Calculations on a F substitutional on O paired with a F substitutional on O (F_{O}–F_{O}) in Si₂N₂O [Cmc2₁] (charge -1, spin 1/2, about Cs symmetry, nucleus: Si with 3 N at 1.77 to 1.80 Å and 2 F at 1.89 to 1.91 Å, with the most spin, mean of 2 alike) with PBEsol on HSE06 geometries (remark: this charge is never the stable one; the isotropic part lacks core polarization) yield an isotropic ²⁹Si hyperfine coupling a of -282 MHz and an axial ²⁹Si hyperfine coupling b (A∥ = a + 2b) of -22.4 MHz.
Calculations on the Si–vacancy pair (V_{C}–Si_{C}) in C [Fd3̄m] (charge -1, spin 1/2, about C2h symmetry, nucleus: Si with 6 C at 1.95 to 1.98 Å, part of the defect, 1.98 Å from the atom with the most spin) with hybrid DFT (HSE06) (remark: the isotropic part lacks core polarization) yield an isotropic ²⁹Si hyperfine coupling a of 86.8 MHz and an axial ²⁹Si hyperfine coupling b (A∥ = a + 2b) of -2.99 MHz.
With PBEsol on HSE06 geometries, we obtain for a Ti substitutional on Si paired with antisite Si on the N sublattice (Ti_{Si}–Si_{N}) in beta-Si₃N₄ [P6₃/m] (charge 0, spin 1/2, on the N site with 3 Si at a mean 1.73 Å, about Cs symmetry, nucleus: Si with 3 N at 1.73 to 1.82 Å and 1 Ti at 2.32 Å, 2.32 Å from the atom with the most spin) (remark: the isotropic part lacks core polarization) an isotropic ²⁹Si hyperfine coupling a of 48.0 MHz and an axial ²⁹Si hyperfine coupling b (A∥ = a + 2b) of 2.55 MHz.
With r²SCAN on HSE06 geometries, we obtain for interstitial K paired with a B substitutional on Si (Kᵢ–B_{Si}) in low quartz (SiO₂) (charge +1, spin 1/2, about C1 symmetry, nucleus: Si with 4 O at 1.60 to 1.62 Å, 3.78 Å from the atom with the most spin) (remark: the isotropic part lacks core polarization) an isotropic ²⁹Si hyperfine coupling a of 3.92 MHz and an axial ²⁹Si hyperfine coupling b (A∥ = a + 2b) of -0.36 MHz.
With DD-PBE0 on HSE06 geometries, we obtain for S on C's site next to vanadium (V, which isn't a vacancy) on Si's site in 4H-SiC [P63mc] (4H polytype, charge +1, spin 1, on the quasi-cubic site of C and the quasi-cubic site of Si, about C3v symmetry, nucleus: Si with 4 C at 1.84 to 1.90 Å, 3.16 Å from the atom with the most spin, mean of 6 alike) (remark: the isotropic part lacks core polarization) an isotropic ²⁹Si hyperfine coupling a of -6.01 MHz and an axial ²⁹Si hyperfine coupling b (A∥ = a + 2b) of -0.54 MHz.
Calculations on interstitial vanadium paired with Au at a substitutional site in Si (charge +2, spin 1, about C2v symmetry, nucleus: Si with 4 Si at 2.34 to 2.42 Å and 1 V at 2.47 Å, 2.47 Å from the atom with the most spin, mean of 2 alike) with PBEsol on HSE06 geometries (remark: rough, as it's sensitive to the k-mesh; the isotropic part lacks core polarization) yield an isotropic ²⁹Si hyperfine coupling a of 4.10 MHz and an axial ²⁹Si hyperfine coupling b (A∥ = a + 2b) of 1.06 MHz.
With PBEsol on HSE06 geometries, we obtain for an Ag substitutional on Si (Ag_{Si}) in zinc-blende SiGe (an ordered alloy, charge 0, spin 1/2, about Cs symmetry, nucleus: Si with 4 Ge at 2.38 to 2.40 Å, 4.67 Å from the atom with the most spin, mean of 2 alike) (remark: not the lowest state that a search found; not HSE06's ground state; may be spin-contaminated; sensitive to the k-mesh; rough, as it's sensitive to the k-mesh; the isotropic part lacks core polarization) an isotropic ²⁹Si hyperfine coupling a of -8.09 MHz and an axial ²⁹Si hyperfine coupling b (A∥ = a + 2b) of -2.52 MHz.
With hybrid DFT (HSE06), we obtain for a vacancy on the Al sublattice paired with a Si substitutional on Al (V_{Al}–Si_{Al}) in AlN (charge +1, spin 3/2, about C1 symmetry, nucleus: Si with 4 N at 1.70 to 1.79 Å, part of the defect, 5.02 Å from the atom with the most spin) (remark: the ground state is unsure; the isotropic part lacks core polarization) an isotropic ²⁹Si hyperfine coupling a of 2.53 MHz and an axial ²⁹Si hyperfine coupling b (A∥ = a + 2b) of -0.16 MHz.
Calculations on a P substitutional on Si paired with a N substitutional on O (P_{Si}–N_{O}) in zircon-type ZrSiO₄ (charge +1, spin 1/2, about Cs symmetry, nucleus: Si with 4 O at 1.62 to 1.63 Å, 3.55 Å from the atom with the most spin, mean of 2 alike) with PBEsol on HSE06 geometries (remark: the isotropic part lacks core polarization) yield an isotropic ²⁹Si hyperfine coupling a of 1.12 MHz and an axial ²⁹Si hyperfine coupling b (A∥ = a + 2b) of -0.29 MHz.
With DD-PBE0 on HSE06 geometries, we obtain for a vacancy on the O sublattice paired with a Si substitutional on Hf (V_{O}–Si_{Hf}) in HfZrO₄ [Pc] (polar orthorhombic phase, Hf and Zr in alternate (001) planes, charge +1, spin 1/2, on the O site with 2 Hf and 2 Zr at a mean 2.19 Å, about C1 symmetry, nucleus: Si with 5 O at 1.72 to 1.87 Å, part of the defect, 3.79 Å from the atom with the most spin) (remark: this charge is never the stable one; the isotropic part lacks core polarization) an isotropic ²⁹Si hyperfine coupling a of -6.28 MHz and an axial ²⁹Si hyperfine coupling b (A∥ = a + 2b) of -0.38 MHz.
Calculations on a Ti substitutional on Hf paired with a P substitutional on Si (Ti_{Hf}–P_{Si}) in zircon-type HfSiO₄ (charge -2, spin 1/2, about C1 symmetry, nucleus: Si with 4 O at 1.62 to 1.63 Å, 3.46 Å from the atom with the most spin) with PBEsol on HSE06 geometries (remark: the isotropic part lacks core polarization) yield an isotropic ²⁹Si hyperfine coupling a of -9.82 MHz and an axial ²⁹Si hyperfine coupling b (A∥ = a + 2b) of -0.70 MHz.
Calculations on a Si substitutional on Hf paired with a La substitutional on Hf (Si_{Hf}–La_{Hf}) in o-HfO₂ [Pca2₁] (charge 0, spin 1/2, about C1 symmetry, nucleus: Si with 4 O at 1.66 to 1.70 Å, part of the defect, 3.01 Å from the atom with the most spin) with r²SCAN on HSE06 geometries (remark: a lower, rearranged state exists; the electron may be partly the host's own; the isotropic part lacks core polarization) yield an isotropic ²⁹Si hyperfine coupling a of 13.3 MHz and an axial ²⁹Si hyperfine coupling b (A∥ = a + 2b) of -0.36 MHz.
Calculations on a vacancy on the N sublattice paired with a Si substitutional on B (V_{N}–Si_{B}) in c-BN (charge -1, spin 1/2, about C1 symmetry, nucleus: Si with 3 N at 1.89 to 1.97 Å and 3 B at 2.00 to 2.14 Å, part of the defect, 2.14 Å from the atom with the most spin) with PBEsol on HSE06 geometries (remark: the isotropic part lacks core polarization) yield an isotropic ²⁹Si hyperfine coupling a of 8.70 MHz and an axial ²⁹Si hyperfine coupling b (A∥ = a + 2b) of -29.0 MHz.
With r²SCAN on HSE06 geometries, we obtain for a Si substitutional on P (Si_{P}) in GaP (charge 0, spin 1/2, about Cs symmetry, nucleus: Si with 4 Ga at 2.36 to 2.45 Å, part of the defect and with the most spin) (remark: probably depends on the cell's size; sensitive to the k-mesh; the isotropic part lacks core polarization) an isotropic ²⁹Si hyperfine coupling a of -16.1 MHz and an axial ²⁹Si hyperfine coupling b (A∥ = a + 2b) of -22.8 MHz.